Calculated properties

## bare (100) face of TiN, reaction MoCl5 → MoCl4* + Cl* at a full inhibitor layer of benzoic acid (bound by PhCOOH → C7H5O2* + ½ H2; 5.6 per nm²), less one molecule per cell,, 1.78 nm² cell
r2SCAN+rVV10 results
remark: not checked against measurements; the top may be a constrained point on the way into the layer
transition-state level, with the zero of energy at the separated reactants: 1.04 eV
increase in TS energy caused by the inhibitor, relative to the uninhibited surface, each at its best site: 6.67 eV